First-principles data

We ran HSE06 on r²SCAN geometries on an In atom (bonded to 6 O; to 7 O without the defect; 2.69 Å from the defect) at an O vacancy (charge +2; the missing O was bonded to 2 In and 1 Ga; nearest metals In at 2.0 Å, Ga at 2.1 Å, Ga at 2.5 Å, In at 2.7 Å and Ga at 3.3 Å) in amorphous InGaZnO4 (cooled at 3 K/ps) (remark: such values missed their lab check, which had only other elements; a learned potential made the glass) and found that its ¹¹⁵In quadrupolar coupling constant C_Q is -212 MHz.
When an added oxygen atom in amorphous TaB2 (in one cell, at the most stable site, with nearby atoms B 1.48, Ta 2.08, Ta 2.14, Ta 2.19 Å away) is calculated with DFT-r2SCAN (remark: a learned potential made the glass), the frequency of the lowest of three localized O vibrations with the host held fixed is 404 1/cm, the intermediate of the three vibrational eigenfrequencies of the O atom in a static host is 574 1/cm and the highest of the three O vibrational frequencies with host atoms fixed is 655 1/cm.
When S diffusion along the Σ5 (310)[001] symmetric tilt grain boundary in fcc Au is calculated with RPBE (remark: the same calculation in r2SCAN missed its lab check), the activation energy for migration of the S–vacancy pair on Au sites along [001] is 0.39 eV, the activation energy for migration of the S interstitial or interstitialcy along [001] is 0.24 eV and the activation energy for migration of the S interstitial or interstitialcy along [1-30] is 0.54 eV.
We ran DFT-r2SCAN on O diffusion along the coincidence interface of Cu(111) with Ta-terminated trigonal Ta2N(0001) (matched at 13:9 surface cells, rotated by 13.9°, Ta2N strained by -1.2% and -1.2%) (remark: this method missed its lab check; an idealized interface) and found that its energy of the segregated solute minus that at its most stable site in bulk Cu is -2.53 eV.
When interstitial O near the HfO2/GaN(0001) interface (4.4 Å into a-HfO2, interface 2 = N-face (000-1) GaN in contact with HfO2, 3 Hf + 1 O bonding in the 0 charge state, 4 Hf bonding in the -2 charge state) is calculated with TASK (remark: one site in one model; shallow levels aren't counted; includes a wider rearrangement of the stack), the preferred charge state in the p-type limit (Fermi level at the GaN VBM) is 0.00 e and the equilibrium charge state with EF at the conduction band edge of GaN is -2 e.
We ran PBE0-D3(BJ)//ωB97X-D3(BJ) on the reactant complex for gas-phase abstraction from Al(CH3)2Cl by atomic fluorine to give Al(CH2)(CH3)Cl and HF (doublet state) (remark: not checked against measurements) and found that its ΔH_298 with respect to the isolated reactants is -337.5 kJ mol⁻¹.
When Y substituting for Pt at the (111) coherent twin boundary in Pt in Fm-3m, No. 225 is calculated with DFT-r2SCAN, the yttrium Bader net charge at the nearest site to the fault plane is 1.76 e, the d_min(Y–X) at the site nearest the fault plane, X = any neighboring atom is 2.827 Å, the Bader charge of Y far from the fault is 1.75 e, the nearest-neighbor distance of Y far from the fault is 2.814 Å and the V_rel (far from the fault) is 7.5 Å^3.
We ran r²SCAN+rVV10 on the reaction Si-N + H2 → Si-H + H-N of one molecule with one Si-N bond in amorphous Si4O5N2 network (at the barrier top, for a typical 1.73 Å bond whose attacked Si has 2 O and 2 N neighbours and whose leaving N has 3 Si neighbours at 131° and 131° to the bond) (remark: a learned potential made the glass; the attacked bond doesn't fully break; a higher saddle may lie on the way) and found that its distance of the departing nitrogen atom from the attacked silicon atom is 1.89 Å, its d(Si–H) between the attacked atom and the attacking atom from the molecule is 1.68 Å, its attacking hydrogen–transferred hydrogen separation is 1.28 Å and its distance of the transferred hydrogen atom from the leaving nitrogen atom is 1.13 Å.
When the first intermediate in the aqueous cleavage of the Si-O bond of SiF3-OSiH3 (a cluster model of SiO2) by H3PO4 (4 further explicit waters, etchant at 1 mol/L, associative path; at this point: adduct) is calculated with ωB97M-V/SMD//B3LYP-D4, the Wiberg bond index (WBI) for the Si-O bond to the departing group is 0.71, the IAO atomic charge at the Si centre is 2.01 e and the intrinsic atomic orbital (IAO) charge of the departing oxygen is -1.02 e.
We ran DFT-PBEsol on a lone Al atom adsorbed on Cu(110) with both in-plane lattice constants expanded by 3% (remark: the same calculation in r2SCAN+rVV10 missed its lab check on metal adatoms; the adatom is metastable, as it's lower once it enters or rearranges the surface) and found that its adatom adsorption energy E_ads (gas-phase atom as zero, negative if bound) is -4.188 eV.
When Pd on Ti's site in tetragonal SrTiO3 in I4/mcm (net spin 1 μB at charge -1 and 2 μB at charge -2) is calculated with DD-r²SCAN + one-dimensional multiphonon theory with HSE06 coupling (remark: depends on the cell's size; may include a distortion of the host itself; from an extrapolated curve; such values missed their lab check badly, and real capture can be far faster), the electron capture cross section by direct multiphonon emission at room temperature for the defect in charge state -1 is 3.3e-16 cm².
We ran DFT-r2SCAN on Si_In at the In core of the Lomer edge dislocation in InP in F-43m, No. 216 (Burgers vector 1/2⟨110⟩, line along ⟨110⟩, glide plane (001), core structure: 5/7 ring, one defect per 16.7 Å of line) (remark: this method missed its lab check in Si; includes the potential of a charged line, which depends on the cell; the crystal between the cell's cores is strongly sheared) and found that its defect–dislocation binding energy at EF = EV + 0.37 eV, positive for attraction is 1.44 eV and its defect–dislocation binding energy at EF = EV + 0.61 eV, positive for attraction is 1.44 eV.
We ran HSE06 ΔSCF on r²SCAN geometries on the La–H complex (La_Zr–H_i) in HfZrO4 in Pc, No. 7 (polar orthorhombic phase, Hf and Zr in alternate (001) planes, charge 0, atom: O with 1 Hf at 2.02 Å, 1 Zr at 2.07 Å and 1 La at 2.21 Å, 2.2 Å from the defect) (remark: such values missed their lab check) and found that its oxygen 1s core-electron binding energy minus its value at the same site in the defect-free lattice is -0.27 eV and its O 1s binding energy minus its site-averaged value in the defect-free lattice is -0.51 eV.
We ran r²SCAN with HSE06 band edges on Pt on Hf's site in HfSiO4 in I41/amd (in the growth that favours it most, with chemical potentials relative to the elements of 0 eV for Pt and -9.45 eV for Hf) (remark: an unsure finite-size correction; not checked against measurements) and found that its formation energy at the VBM for charge state -4 is 21.68 eV.
When a Ga atom (bonded to 4 O; 2.67 Å from the defect) at interstitial H (charge +1; as a hydroxyl; nearest metals Zn at 2.4 Å, Ga at 2.4 Å, Ga at 2.5 Å, Zn at 2.6 Å and Ga at 2.7 Å) in amorphous gallium-zinc oxide (2:1 Ga:Zn) is calculated with DFT-r2SCAN (remark: such values missed their lab check; a learned potential made the glass; the sign means little, as η is near 1), the ⁷¹Ga quadrupolar coupling constant C_Q is -10.8 MHz and the electric field gradient asymmetry parameter is 0.91.
We ran DFT-PBEsol on boundary diffusion of the substitutional-Cu/Ni-site-vacancy pair along the Σ3 (111) symmetric tilt boundary with [1-10] tilt axis in CsCl-type NiAl (remark: not checked against measurements) and found that its segregation energy relative to the same defect in bulk NiAl (negative = favourable) is -0.40 eV.